First-principles data

Formula	Space group	System	Method	Remark	Result
wurtzite boron phosphide	-	Cr on the B site, 1 in 36	DFT-r2SCAN	-	lattice constant a 3.213 Å; lattice constant c 5.316 Å; average of the 4 shortest interatomic distances from the doping site 2.206 Å; ΔV/V (per-atom volumes) 1.744 %
rhombohedral Mn2Cr3AlSe8 (manganese chromium aluminum selenide)	R-3m, rhombohedral	-	mTASK	-	maximum site-projected spin moment 4.547 Bohr magnetons
Y2Sc2GaN5	R-3m	neutral Sc interstitial, 30-atom cell, from the pure elements	r2SCAN+rVV10	doubtful: the cell, or its vacuum, may be too small for this result	defect formation enthalpy ΔH_f 1.56 eV
monoclinic Ga2AlP3 (gallium aluminum phosphide)	C2, monoclinic	(100) slab, 11.6 Å film	HSE06@PBE	-	IP 5.89 eV
orthorhombic intermetallic BaSrAu4(100) surface	Immm, orthorhombic	7.1 Å film	DFT-r2SCAN	-	density of states within about 0.2 eV of the Fermi energy 0.279 states/eV per atom
orthorhombic bismuth trifluoride (BiF3)	Cmcm, orthorhombic	(100) slab, 9.5 Å film	PET-MAD-S 1.6 (machine-learned potential)	-	E_surf 0.59 J/m2
hexagonal intermetallic Co2Al5	P63/mmc, hexagonal	Fe on the Co site (6-fold site), 1 in 8	DFT (LDA)	-	density of states within about 0.4 eV of the Fermi energy 0.380 states/eV per atom
tetragonal intermetallic CoAl2	P4/mmm, tetragonal	Cd on the Al site, 1 in 16	HSEsol	-	density of states within about 0.4 eV of the Fermi energy 0.277 states/eV per atom
MnP-type platinum silicide	-	Be on the Pt site, 1 in 16	PET-MAD-S 1.6 (machine-learned potential)	-	ΔE_sub 2.11 eV
LaCoBN	P4/nmm	(100) surface, 12.9 Å film	DFT-PBEsol	-	computed energy gap 0.00 eV
orthorhombic intermetallic BaCa2Sn(001) surface	Cmcm, orthorhombic	9.0 Å film	r2SCAN+SOC	-	density of states within about 0.2 eV of the Fermi energy 1.136 states/eV per atom
trigonal Mg3Nb6O11 (magnesium niobium oxide)	P-3m1, trigonal	Y on the Mg site (6-fold site), 1 in 6	N12	doubtful: it includes the strain energy of another functional's geometry	ΔE_sub -0.28 eV